formula; system; method; remark; excess specific resistance relative to the clean boundary [fΩ m²]; area-specific resistance [fΩ m²]; electron reflection coefficient R (mean) [%]; Landauer G/A [×10¹⁵ S/m²]
Cl impurity in the Σ19 (116)[11̄0] symmetric tilt boundary of bcc molybdenum; interstitial impurity, 1.63 impurity atoms per nm²; r2SCAN + Landauer transport; "this method missed its lab check on pure metals' clean boundaries; may not be converged"; 0.079; 0.930; 53.4; 0.5744
Cl at the (101̄2)[12̄10] symmetric tilt grain boundary in hcp Ru; on Ru sites, solute coverage 1.46 atoms/nm²; LAK + Landauer transport; "the same calculation in r2SCAN missed its lab check on pure metals' clean boundaries; may not be converged"; 0.053; 0.603; 51.3; 0.8512